{"formula": "Al2Sc5O2", "sg": "Imma", "xc": "r²SCAN", "magnetic moment [μB/atom]": 0.00}